Calculated properties

At the DFT (PBE) level, orthorhombic Sr2Zr2Bi3Cl3 in Amm2 shows a calculated E_gap of 0.0 eV.

At the HSE06@PBE level, tetragonal ordered Ba0.5Sr0.5HfO3 in P4/mmm (+6.75% shear, axes [001] and [110]) shows a calculated E_gap of 5.1 eV.

At the r2SCAN meta-GGA level, monoclinic Ta4NbCr3C4 in Pm (+3.6% shear, axes [001] and [010]) shows a calculated E_gap of 0.0 eV.

According to HSEsol, TiSn2S4Se2 in P-3m1 has a calculated E_gap of 0.9 eV.

At the WC level, monoclinic TiMnS4 in P21/c shows a calculated E_gap of 0.0 eV.

According to revPBE, HfTiSi4 in Amm2 has a calculated E_gap of 0.0 eV.

According to PBE+D3(BJ), trigonal ordered Cd0.5Hg0.25Zn0.25S in P3m1 (under biaxial strain of +1.6% in the (0001) plane, other dimensions fixed) has a calculated E_gap of 0.6 eV.

According to r2SCAN+D3(BJ), rhombohedral BiSbSe3 in R3m has a calculated E_gap of 0.4 eV.

At the DFT-LDA level, Ga3Al2N4As in R3m shows a calculated E_gap of 0.0 eV.

According to LAK, trigonal HfSiCSn in P3m1 has a calculated E_gap of 0.0 eV.

At the DFT (PBEsol) level, monoclinic Sn5Si2C3 in Cm shows a calculated E_gap of 0.0 eV.

At the rSCAN level, Ta2Nb3N5 in P-6m2 shows a calculated E_gap of 0.0 eV.